Compound, Symmetry, Method, Result
Sn3Cu5Ca4, "Cm, #8", DFT (r2SCAN), nearest neighbours (Cu–Cu) 2.58 Å; nearest neighbours (Cu–Sn) 2.64 Å; nearest neighbours (Ca–Cu) 2.98 Å
AuCuBa6, "P-31c, #163", DFT (r2SCAN), nearest neighbours (Ba–Cu) 3.26 Å; nearest neighbours (Ba–Au) 3.28 Å
Tl5Th3, "Cmcm, #63", DFT (r2SCAN), nearest neighbours (Tl–Tl) 3.10 Å; nearest neighbours (Th–Tl) 3.15 Å
Sn2IrSc6, "P-62m, #189", DFT (r2SCAN), nearest neighbours (Sc–Ir) 2.69 Å; nearest neighbours (Sc–Sn) 3.03 Å
Ga2Ir2AcLi, "P-3m1, #164", DFT (r2SCAN), nearest neighbours (Ir–Ga) 2.50 Å; nearest neighbours (Li–Ga) 2.73 Å; nearest neighbours (Ac–Ir) 3.27 Å
MoPd2Pt3, Cmmm, DFT (r2SCAN), nearest neighbours (Mo–Pd) 2.72 Å; nearest neighbours (Pd–Pt) 2.73 Å; nearest neighbours (Pt–Pt) 2.74 Å
BiHfTe, R-3m, r²SCAN+rVV10, nearest neighbours (Hf–Te) 2.83 Å; nearest neighbours (Bi–Hf) 3.07 Å
Ti2Sc4Ge3N3, "C2/c, #15", DFT (r2SCAN), nearest neighbours (Ti–N) 2.10 Å; nearest neighbours (Sc–N) 2.22 Å; nearest neighbours (Ge–Ge) 2.70 Å
Al3NiTi2, "P6_3/mmc, #194", DFT (r2SCAN), nearest neighbours (Ni–Al) 2.46 Å; nearest neighbours (Ti–Al) 2.88 Å
SrCd2Br6·8H2O, "P2_12_12, #18", r²SCAN+rVV10, nearest neighbours (O–H) 0.97 Å; nearest neighbours (H–Br) 2.35 Å; nearest neighbours (Sr–O) 2.55 Å; nearest neighbours (Cd–Br) 2.73 Å
YCo3Zn2, P6/mmm, DFT (r2SCAN), nearest neighbours (Co–Zn) 2.50 Å; nearest neighbours (Y–Zn) 2.89 Å
AgPd3, "Cmmm, #65", DFT (r2SCAN), nearest neighbours (Ag–Ag) 2.77 Å; nearest neighbours (Pd–Pd) 2.77 Å